With r2SCAN, we obtain for the 12 In atoms in amorphous mixed oxide of indium, gallium and zinc in the atomic proportions 1:4:1 (pristine, quenched model 1) (remark: not checked against measurements; a learned potential made the glass) a SD over atoms of the In 1s chemical shift (initial state) of 0.27 eV, a most negative In 1s core-level binding-energy shift from the average (initial-state approximation) of -0.64 eV and a maximum initial-state In 1s CLS (site BE minus the atoms' mean BE) of 0.33 eV. Calculations on the 24 In atoms in amorphous phase of InGaZnO₄ (270 K/ps quench) (pristine, quenched model 8) with r2SCAN (remark: not checked against measurements; a learned potential made the glass) yield a SD over atoms of the In 1s chemical shift (initial state) of 0.28 eV, a most negative In 1s core-level binding-energy shift from the average (initial-state approximation) of -0.72 eV and a maximum initial-state In 1s CLS (site BE minus the atoms' mean BE) of 0.54 eV. With r2SCAN, we obtain for the 18 In atoms in a-In-Zn-O (cation ratio In:Zn = 1:3) (pristine, quenched model 1) (remark: not checked against measurements; a learned potential made the glass) a SD over atoms of the In 1s chemical shift (initial state) of 0.24 eV, a most negative In 1s core-level binding-energy shift from the average (initial-state approximation) of -0.58 eV and a maximum initial-state In 1s CLS (site BE minus the atoms' mean BE) of 0.31 eV. Calculations on the 36 In atoms in amorphous In-Zn oxide (In:Zn = 1:1) (defect-free, quenched sample 1) with r2SCAN (remark: not checked against measurements; a learned potential made the glass) yield a SD over atoms of the In 1s chemical shift (initial state) of 0.24 eV, a most negative In 1s core-level binding-energy shift from the average (initial-state approximation) of -0.63 eV and a maximum initial-state In 1s CLS (site BE minus the atoms' mean BE) of 0.45 eV. With r2SCAN, we obtain for the 12 In atoms in amorphous In-Ga-Zn oxide (In:Ga:Zn = 1:1:4) (defect-free, quenched sample 2) (remark: not checked against measurements; a learned potential made the glass) a SD over atoms of the In 1s chemical shift (initial state) of 0.21 eV, a most negative In 1s core-level binding-energy shift from the average (initial-state approximation) of -0.38 eV and a maximum initial-state In 1s CLS (site BE minus the atoms' mean BE) of 0.39 eV.